Relaxed structures from a DFT study of Ag on Si's site at the Lomer edge dislocation in Si (Fd-3m)

They can include metastable forms and reference structures, such as a clean host or a free molecule. Learned potentials proposed many of the starting structures, and made any amorphous part.

The defect in the dipole's cell (AgSi559, net moment 1 μB), relaxed in r2SCAN:
560
Lattice="19.118 -19.3038 -1.9265 19.1181 19.3038 1.9234 0 0 15.3992" pbc="T T T"
Si 19.2 -17.247 -0.001
Si 21.216 -15.864 -0.001
Si 17.392 -15.839 -0.001
Si 15.898 -11.673 0
Si 19.631 -11.734 -0.001
Si 23.469 -11.728 -0.002
Si 12.132 -11.551 -0.001
Si 25.45 -10.366 -0.002
Si 10.194 -10.295 -0.001
Si 14.055 -10.284 -0.001
Si 17.787 -10.31 -0.001
Si 21.553 -10.338 -0.002
Si 8.274 -6.478 0
Si 12.12 -6.467 0
Si 15.841 -6.283 -0.001
Si 19.543 -6.176 -0.001
Si 23.41 -6.159 -0.002
Si 27.37 -6.046 -0.002
Si 31.282 -6.035 -0.002
Si 10.194 -5.24 0
Si 6.492 -5.027 0
Si 13.903 -5.013 0
Si 17.598 -4.783 -0.001
Si 21.409 -4.79 -0.001
Si 25.319 -4.753 -0.002
Si 33.344 -4.74 -0.002
Si 29.326 -4.573 -0.002
Si 9.002 -1.245 0
Si 11.383 -1.243 0.001
Si 5.411 -0.767 0
Si 22.841 -0.809 -0.002
Si 1.543 -0.71 0
Si 14.97 -0.744 -0.001
Si 35.91 -0.666 -0.003
Si 18.84 -0.557 0.001
Si 26.724 -0.563 -0.002
Si 31.972 -0.543 -0.002
Si 18.852 -18.592 1.924
Si 17.581 -14.482 1.924
Si 21.395 -14.493 1.924
Si 19.532 -13.102 1.924
Si 23.394 -13.131 1.923
Si 15.83 -12.985 1.925
Si 10.197 -9.013 1.923
Si 14.059 -8.997 1.923
Si 17.789 -8.972 1.923
Si 21.556 -8.946 1.923
Si 25.454 -8.931 1.924
Si 29.318 -8.929 1.925
Si 8.26 -7.755 1.924
Si 12.128 -7.744 1.923
Si 15.904 -7.605 1.92
Si 23.476 -7.563 1.923
Si 19.633 -7.549 1.922
Si 27.386 -7.488 1.926
Si 10.196 -3.994 1.925
Si 6.585 -3.726 1.925
Si 13.814 -3.71 1.923
Si 17.424 -3.39 1.898
Si 21.255 -3.41 1.918
Si 25.224 -3.386 1.947
Si 33.473 -3.341 1.923
Si 29.333 -3.115 1.928
Si 8.506 -2.48 1.924
Si 11.884 -2.476 1.926
Si 4.988 -2.101 1.925
Si 15.406 -2.077 1.92
Si 23.16 -2.075 1.93
Si 19.258 -1.966 1.9
Si 35.576 -2.02 1.923
Si 27.095 -1.909 1.927
Si 31.579 -1.895 1.923
Si 7.933 1.896 1.925
Si 12.429 1.901 1.927
Si 3.937 2.022 1.925
Si 16.408 2.051 1.939
Si 24.103 2.052 1.897
Si 34.525 2.103 1.922
Si 27.624 2.469 1.917
Si 31.01 2.486 1.927
Si 10.181 3.115 1.926
Si 6.04 3.345 1.925
Si 14.312 3.358 1.931
Si 22.074 3.368 1.879
Si 25.686 3.696 1.917
Si 32.931 3.73 1.925
Si 29.311 3.99 1.922
Si 8.256 7.486 1.925
Si 12.126 7.486 1.926
Si 16.027 7.579 1.926
Si 19.876 7.556 1.923
Si 23.606 7.605 1.918
Si 27.381 7.74 1.922
Si 10.194 8.928 1.925
Si 14.051 8.941 1.925
Si 17.954 8.953 1.925
Si 21.723 8.975 1.923
Si 25.452 8.995 1.922
Si 23.682 12.988 1.923
Si 16.116 13.136 1.925
Si 19.979 13.105 1.924
Si 18.117 14.496 1.924
Si 21.931 14.484 1.924
Si 20.157 2.069 1.97
Si 18.229 3.488 1.953
Si 19.2 -17.247 3.849
Si 21.216 -15.864 3.848
Si 17.392 -15.838 3.849
Si 15.898 -11.672 3.849
Si 19.63 -11.733 3.848
Si 23.469 -11.728 3.848
Si 12.131 -11.551 3.847
Si 25.449 -10.366 3.849
Si 10.193 -10.295 3.848
Si 14.055 -10.284 3.847
Si 17.787 -10.309 3.848
Si 21.552 -10.338 3.847
Si 12.119 -6.468 3.848
Si 15.845 -6.278 3.835
Si 19.539 -6.178 3.844
Si 23.407 -6.161 3.848
Si 31.282 -6.034 3.85
Si 10.193 -5.242 3.85
Si 6.491 -5.028 3.85
Si 13.902 -5.014 3.846
Si 17.602 -4.773 3.83
Si 21.404 -4.793 3.842
Si 33.344 -4.74 3.849
Si 9 -1.246 3.85
Si 22.738 -0.681 3.822
Si 35.908 -0.665 3.848
Si 26.679 -0.551 3.845
Si 31.968 -0.542 3.848
Si 16.775 0.681 3.849
Si 20.657 0.717 3.847
Si 24.539 0.756 3.844
Si 34.101 0.769 3.848
Si 28.129 1.245 3.847
Si 30.51 1.248 3.847
Si 6.166 4.743 3.85
Si 21.904 4.766 3.822
Si 25.605 5.006 3.839
Si 33.022 5.03 3.849
Si 29.314 5.238 3.846
Si 19.971 6.182 3.845
Si 23.663 6.273 3.83
Si 27.386 6.463 3.845
Si 31.235 6.476 3.846
Si 17.957 10.344 3.85
Si 21.724 10.312 3.847
Si 25.454 10.282 3.846
Si 19.881 11.737 3.849
Si 23.614 11.674 3.848
Si 22.12 15.84 3.849
Si 18.297 15.867 3.849
Si 20.313 17.25 3.849
Si 8.272 -6.481 3.851
Si 27.374 -6.053 3.86
Si 25.324 -4.766 3.864
Si 29.326 -4.576 3.851
Si 11.381 -1.245 3.851
Si 5.41 -0.767 3.85
Si 14.971 -0.755 3.851
Si 1.542 -0.71 3.85
Si 18.845 -0.697 3.86
Si 7.543 0.544 3.85
Si 12.833 0.549 3.85
Si 3.604 0.668 3.85
Si 10.186 4.575 3.851
Si 14.201 4.752 3.857
Si 18.074 4.841 3.873
Si 8.227 6.039 3.85
Si 12.144 6.042 3.853
Si 16.083 6.191 3.862
Si 14.057 10.374 3.851
Si 16.04 11.734 3.85
Si 12.134 11.823 3.851
Si 18.851 -18.591 5.774
Si 17.582 -14.481 5.774
Si 21.395 -14.492 5.773
Si 19.532 -13.101 5.773
Si 23.395 -13.132 5.773
Si 15.83 -12.985 5.774
Si 10.195 -9.015 5.773
Si 14.06 -8.994 5.768
Si 17.788 -8.971 5.772
Si 21.553 -8.947 5.772
Si 25.452 -8.931 5.774
Si 29.318 -8.93 5.778
Si 8.255 -7.762 5.774
Si 12.127 -7.744 5.773
Si 15.905 -7.6 5.764
Si 23.473 -7.564 5.772
Si 19.631 -7.548 5.771
Si 27.387 -7.492 5.78
Si 10.192 -3.996 5.775
Si 6.583 -3.726 5.775
Si 13.806 -3.717 5.774
Si 17.39 -3.449 5.773
Si 21.223 -3.431 5.772
Si 25.174 -3.345 5.771
Si 33.468 -3.341 5.773
Si 29.321 -3.11 5.773
Si 8.504 -2.48 5.774
Si 11.88 -2.479 5.775
Si 4.987 -2.102 5.775
Si 15.4 -2.091 5.773
Si 19.203 -2.049 5.777
Si 23.063 -2.016 5.765
Si 35.573 -2.019 5.773
Si 27.067 -1.895 5.773
Si 31.574 -1.893 5.773
Si 7.936 1.895 5.775
Si 12.441 1.898 5.776
Si 3.937 2.022 5.775
Si 16.442 2.027 5.777
Si 20.301 2.052 5.781
Si 24.11 2.089 5.769
Si 34.525 2.103 5.772
Si 27.629 2.479 5.772
Si 31.007 2.481 5.773
Si 10.187 3.113 5.775
Si 6.041 3.344 5.774
Si 14.335 3.346 5.776
Si 18.282 3.441 5.774
Si 22.117 3.445 5.769
Si 25.702 3.716 5.771
Si 32.928 3.727 5.773
Si 29.318 3.995 5.773
Si 8.256 7.486 5.775
Si 12.126 7.487 5.778
Si 16.024 7.585 5.783
Si 19.88 7.554 5.772
Si 23.602 7.596 5.761
Si 27.38 7.739 5.77
Si 10.193 8.928 5.777
Si 14.049 8.945 5.78
Si 17.955 8.952 5.774
Si 21.724 8.974 5.771
Si 25.448 8.99 5.766
Si 23.682 12.987 5.773
Si 16.117 13.136 5.775
Si 19.98 13.104 5.774
Si 18.117 14.496 5.774
Si 21.931 14.483 5.774
Si 19.2 -17.247 7.699
Si 21.216 -15.864 7.698
Si 17.392 -15.838 7.698
Si 15.899 -11.669 7.698
Si 19.629 -11.732 7.698
Si 23.468 -11.729 7.698
Si 12.136 -11.545 7.7
Si 25.448 -10.367 7.698
Si 10.195 -10.293 7.701
Si 14.06 -10.275 7.699
Si 17.786 -10.306 7.698
Si 21.551 -10.338 7.698
Si 8.269 -6.482 7.698
Si 12.115 -6.47 7.699
Si 15.83 -6.301 7.699
Si 19.535 -6.185 7.698
Si 23.402 -6.162 7.698
Si 27.357 -6.036 7.698
Si 31.278 -6.032 7.698
Si 10.189 -5.244 7.698
Si 6.49 -5.029 7.699
Si 13.898 -5.019 7.699
Si 17.582 -4.807 7.699
Si 21.401 -4.8 7.699
Si 25.295 -4.737 7.698
Si 33.341 -4.739 7.698
Si 29.318 -4.57 7.698
Si 9 -1.246 7.699
Si 11.382 -1.246 7.7
Si 5.41 -0.767 7.7
Si 14.973 -0.76 7.699
Si 1.541 -0.71 7.7
Si 18.849 -0.704 7.7
Si 22.73 -0.672 7.698
Si 35.907 -0.665 7.697
Si 26.672 -0.546 7.698
Si 31.967 -0.542 7.698
Si 7.543 0.544 7.699
Si 12.836 0.546 7.699
Si 3.604 0.668 7.7
Si 16.782 0.672 7.699
Si 20.662 0.706 7.698
Si 24.536 0.762 7.698
Si 34.101 0.769 7.697
Si 28.127 1.246 7.697
Si 30.509 1.248 7.698
Si 10.189 4.574 7.699
Si 6.167 4.743 7.699
Si 14.212 4.743 7.699
Si 18.104 4.81 7.698
Si 21.926 4.805 7.699
Si 25.611 5.016 7.698
Si 33.021 5.029 7.698
Si 29.32 5.242 7.698
Si 8.229 6.037 7.699
Si 12.152 6.036 7.699
Si 16.102 6.172 7.699
Si 19.976 6.188 7.699
Si 23.679 6.298 7.698
Si 27.393 6.468 7.698
Si 31.24 6.481 7.698
Si 17.959 10.343 7.699
Si 21.725 10.309 7.698
Si 25.448 10.271 7.698
Si 14.054 10.38 7.7
Si 16.041 11.733 7.7
Si 19.883 11.735 7.699
Si 23.614 11.672 7.698
Si 12.132 11.826 7.701
Si 22.119 15.84 7.699
Si 18.295 15.867 7.699
Si 20.311 17.25 7.699
Si 18.852 -18.592 9.623
Si 17.581 -14.481 9.623
Si 21.394 -14.492 9.623
Si 19.532 -13.101 9.623
Si 23.394 -13.131 9.623
Si 15.831 -12.983 9.623
Si 10.197 -9.012 9.626
Si 14.061 -8.993 9.63
Si 17.788 -8.971 9.626
Si 21.554 -8.947 9.624
Si 25.452 -8.932 9.622
Si 29.32 -8.932 9.617
Si 8.26 -7.755 9.626
Si 12.129 -7.743 9.626
Si 15.906 -7.599 9.634
Si 23.473 -7.564 9.624
Si 19.632 -7.549 9.626
Si 27.388 -7.493 9.615
Si 10.191 -3.996 9.623
Si 6.583 -3.726 9.624
Si 13.806 -3.718 9.624
Si 17.391 -3.448 9.624
Si 21.223 -3.431 9.625
Si 25.174 -3.345 9.625
Si 33.468 -3.341 9.623
Si 29.32 -3.11 9.622
Si 8.504 -2.48 9.624
Si 11.88 -2.48 9.624
Si 4.987 -2.102 9.625
Si 15.4 -2.092 9.624
Si 19.203 -2.049 9.621
Si 23.063 -2.016 9.631
Si 35.573 -2.02 9.622
Si 27.067 -1.895 9.623
Si 31.574 -1.893 9.623
Si 7.936 1.895 9.624
Si 12.441 1.897 9.623
Si 3.937 2.022 9.625
Si 16.442 2.027 9.622
Si 20.302 2.053 9.615
Si 24.11 2.089 9.628
Si 34.525 2.103 9.622
Si 27.629 2.479 9.623
Si 31.007 2.481 9.623
Si 10.188 3.112 9.624
Si 6.042 3.344 9.624
Si 14.335 3.346 9.624
Si 18.283 3.441 9.623
Si 22.118 3.445 9.629
Si 25.702 3.716 9.624
Si 32.928 3.727 9.622
Si 29.317 3.995 9.623
Si 8.255 7.485 9.624
Si 12.129 7.484 9.622
Si 16.025 7.584 9.615
Si 19.88 7.553 9.626
Si 23.603 7.596 9.634
Si 27.381 7.74 9.625
Si 10.197 8.922 9.623
Si 14.05 8.944 9.619
Si 17.956 8.952 9.625
Si 21.725 8.974 9.625
Si 25.449 8.99 9.63
Si 23.681 12.987 9.623
Si 16.115 13.136 9.624
Si 19.978 13.104 9.624
Si 18.116 14.496 9.624
Si 21.93 14.483 9.623
Si 19.2 -17.247 11.548
Si 21.216 -15.864 11.548
Si 17.392 -15.838 11.548
Si 15.898 -11.672 11.549
Si 19.63 -11.733 11.549
Si 23.469 -11.728 11.548
Si 12.132 -11.551 11.55
Si 25.449 -10.366 11.547
Si 21.553 -10.339 11.548
Si 23.408 -6.161 11.548
Si 27.374 -6.054 11.535
Si 31.283 -6.036 11.545
Si 6.492 -5.027 11.55
Si 25.324 -4.767 11.531
Si 33.344 -4.74 11.547
Si 29.326 -4.577 11.544
Si 9 -1.246 11.549
Si 11.382 -1.245 11.549
Si 5.41 -0.767 11.549
Si 14.971 -0.755 11.547
Si 1.542 -0.71 11.549
Si 18.845 -0.697 11.539
Si 35.908 -0.665 11.547
Si 31.968 -0.542 11.547
Si 7.543 0.544 11.549
Si 12.833 0.549 11.549
Si 3.604 0.668 11.55
Si 16.776 0.681 11.55
Si 20.657 0.718 11.549
Si 34.101 0.769 11.547
Si 28.129 1.245 11.548
Si 30.511 1.248 11.548
Si 10.186 4.575 11.548
Si 6.166 4.743 11.549
Si 14.202 4.75 11.544
Si 18.075 4.841 11.523
Si 33.022 5.032 11.545
Si 29.316 5.24 11.549
Si 8.226 6.038 11.549
Si 12.146 6.04 11.547
Si 16.083 6.191 11.536
Si 31.237 6.479 11.547
Si 17.957 10.344 11.549
Si 21.725 10.312 11.549
Si 14.058 10.373 11.547
Si 16.04 11.733 11.549
Si 19.881 11.737 11.549
Si 23.614 11.674 11.549
Si 12.134 11.821 11.547
Si 22.119 15.84 11.548
Si 18.295 15.867 11.549
Si 20.311 17.249 11.548
Si 10.195 -10.294 11.55
Si 14.056 -10.284 11.551
Si 17.787 -10.309 11.55
Si 8.274 -6.477 11.55
Si 12.121 -6.467 11.551
Si 15.846 -6.277 11.564
Si 19.539 -6.178 11.552
Si 10.195 -5.24 11.55
Si 13.903 -5.013 11.553
Si 17.603 -4.773 11.567
Si 21.404 -4.793 11.555
Si 22.738 -0.681 11.574
Si 26.679 -0.551 11.551
Si 24.54 0.756 11.553
Si 21.906 4.767 11.575
Si 25.606 5.007 11.556
Si 19.972 6.182 11.553
Si 23.664 6.274 11.565
Si 27.387 6.464 11.551
Si 25.454 10.283 11.55
Si 25.224 -3.387 13.447
Si 20.159 2.071 13.425
Si 18.23 3.488 13.443
Si 18.853 -18.592 13.473
Si 17.581 -14.482 13.473
Si 21.395 -14.493 13.473
Si 19.532 -13.102 13.473
Si 23.394 -13.131 13.473
Si 15.83 -12.986 13.474
Si 10.197 -9.012 13.475
Si 14.059 -8.997 13.475
Si 17.789 -8.972 13.475
Si 21.556 -8.946 13.473
Si 25.454 -8.931 13.472
Si 29.318 -8.929 13.471
Si 8.26 -7.754 13.475
Si 12.128 -7.744 13.475
Si 15.903 -7.605 13.478
Si 23.476 -7.563 13.473
Si 19.633 -7.549 13.475
Si 27.386 -7.488 13.47
Si 10.198 -3.992 13.475
Si 6.585 -3.725 13.475
Si 13.815 -3.709 13.476
Si 17.426 -3.389 13.5
Si 21.255 -3.409 13.478
Si 33.472 -3.342 13.472
Si 29.334 -3.116 13.467
Si 8.507 -2.48 13.474
Si 11.886 -2.474 13.475
Si 4.988 -2.101 13.475
Si 15.407 -2.076 13.478
Si 23.16 -2.075 13.466
Si 19.259 -1.964 13.499
Si 35.576 -2.02 13.472
Si 27.095 -1.909 13.468
Si 31.579 -1.895 13.472
Si 7.933 1.896 13.474
Si 12.429 1.901 13.472
Si 3.937 2.022 13.474
Si 16.41 2.05 13.461
Si 24.104 2.053 13.499
Si 34.525 2.103 13.472
Si 27.625 2.47 13.477
Si 31.011 2.487 13.469
Si 10.181 3.114 13.473
Si 6.04 3.345 13.474
Si 14.313 3.357 13.469
Si 22.076 3.369 13.518
Si 25.687 3.697 13.478
Si 32.931 3.731 13.469
Si 29.312 3.991 13.472
Si 8.256 7.486 13.474
Si 12.126 7.486 13.473
Si 16.027 7.579 13.472
Si 19.876 7.556 13.475
Si 23.607 7.604 13.477
Si 27.381 7.741 13.474
Si 10.194 8.927 13.472
Si 14.051 8.941 13.473
Si 17.954 8.953 13.474
Si 21.723 8.975 13.474
Si 25.452 8.995 13.474
Si 23.683 12.988 13.473
Si 16.116 13.136 13.474
Si 19.979 13.105 13.473
Si 18.117 14.496 13.474
Si 21.931 14.484 13.473
Si 7.544 0.544 15.399
Si 12.829 0.557 15.399
Si 3.605 0.668 15.4
Si 16.755 0.727 15.4
Ag 20.904 0.718 15.397
Si 24.582 0.689 15.398
Si 34.103 0.768 15.397
Si 28.155 1.238 15.396
Si 30.529 1.257 15.397
Si 10.186 4.575 15.399
Si 6.166 4.743 15.399
Si 14.202 4.749 15.399
Si 18.086 4.824 15.398
Si 21.91 4.787 15.398
Si 25.606 5.007 15.397
Si 33.021 5.029 15.397
Si 29.316 5.238 15.397
Si 8.227 6.039 15.399
Si 12.145 6.041 15.399
Si 16.092 6.18 15.399
Si 19.968 6.186 15.399
Si 23.67 6.282 15.398
Si 27.388 6.462 15.398
Si 31.236 6.475 15.397
Si 17.957 10.344 15.399
Si 21.724 10.313 15.398
Si 25.454 10.283 15.398
Si 14.057 10.374 15.399
Si 16.04 11.733 15.399
Si 19.881 11.737 15.398
Si 23.614 11.674 15.398
Si 12.134 11.823 15.398
Si 22.12 15.841 15.398
Si 18.297 15.867 15.399
Si 20.313 17.25 15.398
